[rVV10] tetragonal PbSnO₂ in I-4m2, nanosheet, 1-layer: electron affinity χ = 2.49 eV
[DFT (PBEsol)] trigonal Pb₆SeTe₅ in P-3m1, (10-10) facet, slab thickness = 11.7 Å: electron affinity χ = 4.16 eV